Calculated properties

PET-OMat-S (machine-learned potential) predicts that TiWC [#156] (remark: without LO-TO splitting) has a highest phonon wavenumber at q = 0 (without LO–TO splitting) of 672 cm^-1.